{"compound": "La4In2O", "space_group": "I4/mmm", "method": "HSE06", "density of states within about 0.2 eV of the Fermi level [states/eV per atom]": 0.407, "shear modulus (Hill average) [GPa]": 29.11, "Young's modulus (Hill average) [GPa]": 74.53, "elastic constant C11 [GPa]": 111.7, "elastic constant C12 [GPa]": 39.09, "elastic constant C13 [GPa]": 33.41}
{"compound": "SrAuIn3", "space_group": "I4mm", "method": "SevenNet-0 (machine-learned potential)", "formation energy [eV/atom]": -0.45}
{"compound": "tetragonal Y4Ir3Au", "space_group": "No. 123", "system": "at 6 GPa", "method": "PBEsol", "volume [Å³/atom]": 19.3}
{"compound": "HfAl2F8", "space_group": "C2/m", "system": "-1% biaxial strain in the (010) plane", "method": "HSE06", "remark": "doubtful", "mean electron effective mass [m_e]": 4.20}